{"formula": "wurtzite AlN", "sg": "P63mc", "case": "K on Al's site, charge -2, atom: Al with 5 N at 1.92 to 2.19 Å, 4.6 Å from the defect", "xc": "HSE06 ΔSCF on r²SCAN geometries", "remark": "such values missed their lab check, which had only other elements", "Al 2p core-level shift relative to the perfect crystal [eV]": -0.60}
{"formula": "monoclinic HfO2", "sg": "P21/c", "case": "yttrium–aluminum complex (Y_{Hf}–Al_{Hf}), charge -2, atom: Al with 6 O at 1.86 to 2.12 Å, part of the defect", "xc": "r²SCAN ΔSCF", "remark": "such values missed their lab check, which had only other elements", "Al 2p core-level shift with respect to Al_Hf in the -1 charge state [eV]": -0.39, "initial-state Al 2p binding-energy shift with respect to the Al_Hf defect with charge -1 [eV]": -0.41, "Al 2p XPS shift due to final-state effects (referenced to aluminum substituting for hafnium in the -1 charge state) [eV]": 0.02}
{"formula": "bilayer of a-Al2O3 on top of a-InGaZnO4", "case": "Al atom (bonded to 4 O at 1.74 to 1.79 Å; 2.2 Å from the defect's centre; 0.1 Å into the amorphous InGaZnO4 from the interface) at an O vacancy (charge 0; 0.2 Å into the amorphous InGaZnO4 from the interface) in a stack", "xc": "PBEsol ΔSCF on HSE06 geometries", "remark": "atoms' shifts narrowly missed their lab check; one small model of the interface; the frozen core made Al's shifts 12% off in test molecules; the band offset between the layers probably has the wrong sign", "Al 2p binding energy shift relative to the average inside the defect-free amorphous Al2O3 [eV]": -0.44, "initial-state contribution to the Al 2p core-level shift relative to the mean line position inside defect-free amorphous Al2O3 [eV]": -0.22, "screening contribution to the Al 2p binding-energy shift with respect to the average inside the a-Al2O3 without the defect [eV]": -0.22}
{"formula": "Al2O3 on Al0.25Ga0.75N(0001)", "case": "Al atom (bonded to 5 O at 1.81 to 1.98 Å and 1 F at 2.10 Å; bonded to the added F; 1.8 Å into the amorphous Al2O3 from the interface at the Ga face (0001) of Al0.25Ga0.75N) at an O vacancy with added F (charge +1; 0.8 Å into the amorphous Al2O3 from the interface at the Ga face (0001) of Al0.25Ga0.75N) in a stack", "xc": "HSE06 ΔSCF", "remark": "atoms' shifts narrowly missed their lab check; one small model of the interface; the glass has partly ordered; the frozen core made Al's shifts 12% off in test molecules; includes this model's interface dipole", "shift in the aluminum 2p core-electron binding energy from its mean inside the pristine Al0.25Ga0.75N [eV]": 1.70}
{"formula": "bilayer of a-Al2O3 on top of a-In3GaZn2O8", "case": "Al atom (bonded to 5 O at 1.79 to 1.94 Å; 2.3 Å from the defect's centre; 5.5 Å into the amorphous Al2O3 from the other interface) at an O vacancy (charge 0; 4.2 Å into the amorphous Al2O3 from the interface) in a stack", "xc": "HSE06 ΔSCF", "remark": "atoms' shifts narrowly missed their lab check; one small model of the interface; the frozen core made Al's shifts 12% off in test molecules", "Al 2p chemical shift relative to the same atom in the absence of the defect [eV]": -0.25}
{"formula": "Al2O3-covered GaN(0001)", "case": "Al atom (bonded to 4 O at 1.73 to 1.82 Å; 3.2 Å from the defect's centre; 1.6 Å into the amorphous Al2O3 from the interface at the Ga face (0001) of GaN) at an O vacancy with added H (charge +3; 2.7 Å into the amorphous Al2O3 from the interface at the Ga face (0001) of GaN) in a stack", "xc": "PBEsol ΔSCF on HSE06 geometries", "remark": "atoms' shifts narrowly missed their lab check; one small model of the interface; the glass has partly ordered; includes a wider rearrangement of the stack; atoms move off their sites; the passivant doesn't stay bonded at the defect; the frozen core made Al's shifts 12% off in test molecules", "Al 2p chemical shift relative to the same atom in the absence of the defect [eV]": 0.75, "Al 2p core-level shift in the initial-state approximation, with respect to the same atom in the absence of the defect [eV]": 0.81, "final-state term of ΔE_B(Al 2p) relative to the same atom in the defect-free model [eV]": -0.06}